When the gas-phase dissociative ionization e⁻ + Ag(OH) → Ag⁺ + OH + 2 e⁻ is calculated with ωB97M-V//ωB97X-D3(BJ) (remark: not checked against measurements), the thermodynamic threshold energy at 0 K is 9.71 eV.
When the gas-phase dissociative ionization e⁻ + AlMe2(SiH3) → AlMe(SiH3) + CH3⁺ + 2 e⁻ is calculated with PBE0-D3(BJ)//ωB97X-D3(BJ) (remark: not checked against measurements), the thermodynamic threshold energy at 0 K is 13.29 eV.
When dissociative electron capture by gaseous BF3(NH3) to give BF2(NH3) + F⁻ is calculated with r²SCAN-D4//ωB97X-D3(BJ) (remark: not checked against measurements), the thermodynamic threshold energy at 0 K is 3.89 eV.
We ran B2GP-PLYP-D3(BJ)//ωB97X-D3(BJ) on the gas-phase dissociative ionization e⁻ + Hf(CF3)(OMe)3 → Hf(OMe)3⁺ + CF3 + 2 e⁻ (remark: not checked against measurements) and found that its thermodynamic threshold energy at 0 K is 9.41 eV.
We ran B2GP-PLYP-D3(BJ)//ωB97X-D3(BJ) on the appearance of Cl⁺ from gaseous WCl3(OH) under electron impact (co-products: WCl2(OH) + 2 e⁻) (remark: not checked against measurements) and found that its thermodynamic threshold energy at 0 K is 16.71 eV.
We ran CCSD(T)//ωB97X-D3(BJ) on the gas-phase dissociative electron attachment e⁻ + PF2 → PF + F⁻ (remark: not checked against measurements) and found that its thermodynamic threshold energy at 0 K is 1.73 eV.
We ran CCSD(T)//ωB97X-D3(BJ) on the gas-phase dissociative ionization e⁻ + HfMeCl → HfMe + Cl⁺ + 2 e⁻ (remark: not checked against measurements; spin-contaminated) and found that its thermodynamic threshold energy at 0 K is 18.03 eV.
We ran ωB97M-V//ωB97X-D3(BJ) on the gas-phase ion-pair formation e⁻ + Ge(OH)(dmamp) → Ge(OH)⁻ + dmamp⁺ (rearranged) + e⁻ (dmamp: 1-dimethylamino-2-methyl-2-propoxo) (remark: not checked against measurements) and found that its thermodynamic threshold energy at 0 K is 8.61 eV.
We ran CCSD(T)//ωB97X-D3(BJ) on the gas-phase dissociative electron attachment e⁻ + PH(iPr) → P(iPr)⁻ + H (remark: not checked against measurements) and found that its thermodynamic threshold energy at 0 K is 2.41 eV.
We ran r²SCAN-D4//ωB97X-D3(BJ) on the appearance of Br⁺ from gaseous RhBr3 under electron impact (co-products: RhBr2 + 2 e⁻) (remark: not checked against measurements; a ground state's spin is unsure) and found that its thermodynamic threshold energy at 0 K is 13.81 eV.
We ran B2GP-PLYP-D3(BJ)//ωB97X-D3(BJ) on the gas-phase dissociative ionization e⁻ + ZrCp(OH) → ZrCp + OH⁺ + 2 e⁻ (remark: not checked against measurements; a ground state's spin is unsure) and found that its thermodynamic threshold energy at 0 K is 18.75 eV.
We ran ωB97M-V//ωB97X-D3(BJ) on dissociative electron attachment to gas-phase GeHF2Cl yielding GeHF2⁻ + Cl (remark: not checked against measurements) and found that its thermodynamic threshold energy at 0 K is 1.43 eV.